First-principles data

SrPd6Ge4 [P-6m2] by r2SCAN => Re(ε) at 633 nm -0.02, imaginary permittivity ε″ at 633 nm 15
tetragonal Ti₄VH₁₀ [I4/m] by r2SCAN => Re(ε) at 633 nm -3.6, imaginary permittivity ε″ at 633 nm 18